Calculated properties

## O8Si3Sn (Cmmm)
r2SCAN-L results
V/N: 8.9 Å^3/atom